{"formula": "Rb2Nb40Sb11Se4I2", "sg": "Imm2", "xc": "r2SCAN+rVV10", "calculated density [g/cc]": 7.77, "formation energy ΔE_cp relative to the most competing phases [meV/atom]": 54, "atomization energy per atom [eV/atom]": 5.85, "density of states at the Fermi level [per eV per atom]": 0.39}
{"formula": "AlCuLi", "sg": "P-3m1", "xc": "DFT-r2SCAN", "calculated density [g/cc]": 4.08, "formation energy ΔE_cp relative to the most competing phases [meV/atom]": 66, "atomization energy per atom [eV/atom]": 3.19, "density of states at the Fermi level [per eV per atom]": 0.22}
{"formula": "Sc3BO6", "sg": "Pnma", "xc": "DFT-r2SCAN", "calculated density [g/cc]": 3.71, "formation energy ΔE_cp relative to the most competing phases [meV/atom]": 35, "atomization energy per atom [eV/atom]": 7.04}
{"formula": "ScB2", "sg": "I41/amd", "experiment": "ScB2 (hexagonal, P6/mmm): density 3.67 g/cm³", "xc": "DFT-r2SCAN", "calculated density [g/cc]": 3.68, "formation energy ΔE_cp relative to the most competing phases [meV/atom]": 121, "atomization energy per atom [eV/atom]": 6.25, "density of states at the Fermi level [per eV per atom]": 0.30}
{"formula": "Ir2NiO6", "sg": "P321", "xc": "DFT-r2SCAN", "calculated density [g/cc]": 10.00, "formation energy ΔE_cp relative to the most competing phases [meV/atom]": 61, "atomization energy per atom [eV/atom]": 4.92, "density of states at the Fermi level [per eV per atom]": 0.43}
{"formula": "Hg2Hf2B3", "sg": "R-3m", "xc": "DFT-r2SCAN", "calculated density [g/cc]": 13.31, "formation energy ΔE_cp relative to the most competing phases [meV/atom]": 21, "atomization energy per atom [eV/atom]": 5.30, "density of states at the Fermi level [per eV per atom]": 0.19}
{"formula": "InCu22Ca6", "sg": "Fm-3m", "xc": "DFT-r2SCAN", "calculated density [g/cc]": 6.35, "formation energy ΔE_cp relative to the most competing phases [meV/atom]": 38, "atomization energy per atom [eV/atom]": 3.58, "density of states at the Fermi level [per eV per atom]": 0.30}
{"formula": "CuNaTe", "sg": "P63/mmc", "xc": "r2SCAN+rVV10", "calculated density [g/cc]": 5.10, "formation energy ΔE_cp relative to the most competing phases [meV/atom]": 23, "atomization energy per atom [eV/atom]": 3.16}
{"formula": "PtLa2", "sg": "Pnma", "xc": "DFT-r2SCAN", "calculated density [g/cc]": 8.50, "atomization energy per atom [eV/atom]": 5.32}
{"formula": "OsRuS4", "sg": "P21/c", "xc": "rev-vdW-DF2", "calculated density [g/cc]": 7.75, "formation energy ΔE_cp relative to the most competing phases [meV/atom]": -1}
{"formula": "Nb10Ra5O19", "sg": "I4/mmm", "xc": "DFT-r2SCAN", "calculated density [g/cc]": 8.07, "formation energy ΔE_cp relative to the most competing phases [meV/atom]": 18, "atomization energy per atom [eV/atom]": 6.44, "density of states at the Fermi level [per eV per atom]": 0.16}
{"formula": "TaBa2Cs3O6", "sg": "C2/m", "xc": "r2SCAN+rVV10", "calculated density [g/cc]": 6.58, "formation energy ΔE_cp relative to the most competing phases [meV/atom]": 29, "atomization energy per atom [eV/atom]": 5.25}